Computed values

With r2SCAN meta-GGA, we obtain for monoclinic Cu₃Ag₆Pd₃Sn₄ (Cm) a volume per atom of 16.9 Å³ per atom.

With GGA-PBEsol, we obtain for orthorhombic SrCo₅P₂ (Immm) a volume per atom of 12.7 Å³ per atom.

With r2SCAN meta-GGA, we obtain for orthorhombic TaRuRh₂ (Cmcm) a volume per atom of 14.5 Å³ per atom.

Calculations on orthorhombic Zr₄C₂NO (Cmmm) with r2SCAN meta-GGA yield a volume per atom of 12.6 Å³ per atom.

Calculations on monoclinic MgLa₄Ag₂Cu (C2/m) with r2SCAN meta-GGA yield a volume per atom of 27.6 Å³ per atom.

With DFT-LDA, we obtain for monoclinic WMoS₄ (Cm) a volume per atom of 16.9 Å³ per atom.

With DFT-LDA, we obtain for monoclinic TiReMoS₃Se₃ (Cm) a volume per atom of 18.2 Å³ per atom.

Calculations on K2Na2OBr2 (I4/mmm) with MACE-MPA-0 (machine-learned potential) yield a volume per atom of 28.7 Å³ per atom.

Calculations on monoclinic Fe₂SN₃ (Pm) with HSE06 hybrid DFT (remark: doubtful: it relaxed to a cell whose proportions differ from the given one's by over 8%) yield a volume per atom of 9.2 Å³ per atom.

With BEEF-vdW, we obtain for monoclinic LuScCF₂ (C2/m) a volume per atom of 14.2 Å³ per atom.

Calculations on Fr2TeCl6 (Fm-3m) with HSE06 hybrid DFT yield a volume per atom of 35.7 Å³ per atom.

Calculations on tetragonal Y₂IrIn (P4/mmm) with GGA-PBEsol yield a volume per atom of 22.6 Å³ per atom.